BaFe₁₂O₁₉ (BaM) (P6₃/mmc, no. 194) by r2SCAN+U (remark: has imaginary modes) => largest imaginary phonon frequency -39 cm^-1, phonon cutoff frequency 726 cm^-1
Cu₂PrBa₂TlO₇ (P4/mmm, no. 123) by r2SCAN (remark: has imaginary modes) => largest imaginary phonon frequency -152 cm^-1, phonon cutoff frequency 581 cm^-1, maximum ω_LO(Γ) 574 cm^-1
La₂GeWO₈ (I4̄, no. 82) by r2SCAN (remark: has imaginary modes) => largest imaginary phonon frequency -55 cm^-1, phonon cutoff frequency 932 cm^-1
CoSr₂TeO₆ (P1̄, no. 2) by r2SCAN+U (remark: has imaginary modes) => largest imaginary phonon frequency -24 cm^-1, phonon cutoff frequency 751 cm^-1
InTl₂KF₆ (I4/m, no. 87) by r2SCAN (remark: has imaginary modes) => largest imaginary phonon frequency -42 cm^-1, phonon cutoff frequency 492 cm^-1
PuTl₂Cl₆ (C2/m, no. 12) by r2SCAN+rVV10 (remark: has imaginary modes) => largest imaginary phonon frequency -16 cm^-1, phonon cutoff frequency 304 cm^-1
cubic HoKRb₂F₆ by r2SCAN (remark: has imaginary modes) => largest imaginary phonon frequency -91 cm^-1, phonon cutoff frequency 518 cm^-1
NbTiCrO₆ (P4₂nm, no. 102) by r2SCAN+U (remark: has imaginary modes) => largest imaginary phonon frequency -63 cm^-1, phonon cutoff frequency 826 cm^-1
Mn2TiS6 (P-3m1) by r2SCAN+rVV10 (remark: has imaginary modes) => largest imaginary phonon frequency -33 cm^-1
Tc₂HgLaO₈ (P3̄m1, no. 164) by r2SCAN+rVV10 (remark: has imaginary modes) => largest imaginary phonon frequency -23 cm^-1
AlVF5 (Immm) by r2SCAN+U (remark: has imaginary modes) => largest imaginary phonon frequency -53 cm^-1, phonon cutoff frequency 808 cm^-1, maximum ω_LO(Γ) 808 cm^-1
Al₂CoF₉ (C2/m, no. 12) by r2SCAN+U (remark: has imaginary modes) => largest imaginary phonon frequency -194 cm^-1, phonon cutoff frequency 777 cm^-1, maximum ω_LO(Γ) 777 cm^-1